r2SCAN+rVV10 run on Pca2_1 ZrO₂ (100) slab in vacuum (6 cation layers), top and bottom surfaces each with 1 adsorbed HCl per 26 Å² cell, polar direction c (remark: not checked against measurements; sensitive to the arrangement of H) finished: magnitude of the difference between its faces' vacuum levels = 0.00 eV, change in ionisation energy from the bare film (from the bulk band edge, mean of both faces) = 0.66 eV
r2SCAN+rVV10 run on vacuum-separated HfO₂ (111) slab containing 5 cation layers and constructed from the monoclinic structure (space group P21/c), NH₃ adsorbed on both faces, 3 per 49 Å² on each (remark: not checked against measurements; sensitive to the arrangement of H) finished: magnitude of the difference between its faces' vacuum levels = 0.01 eV, change in ionisation energy from the bare film (from the bulk band edge, mean of both faces) = -2.88 eV
r2SCAN+rVV10 run on vacuum-separated Hf₀.₅Zr₀.₅O₂ (111) slab containing 8 cation layers and constructed from the monoclinic structure (space group P21/c), layered Hf/Zr ordering, 4 adsorbed H₂O per face, 49 Å² surface cell (remark: not checked against measurements; sensitive to the arrangement of H) finished: magnitude of the difference between its faces' vacuum levels = 0.13 eV, change in ionisation energy from the bare film (from the bulk band edge, mean of both faces) = -0.94 eV
r2SCAN on r2SCAN+rVV10 geometries run on freestanding Ga₂O₃ membrane with (010) faces and 10 cation layers, taken from the β polymorph (C2/m), HF adsorbed on both surfaces at 7 per 69 Å² each, indexed to lattice parameters 12.2, 3.0 and 5.8 Å (remark: not checked against measurements; sensitive to the arrangement of H) finished: magnitude of the difference between its faces' vacuum levels = 0.00 eV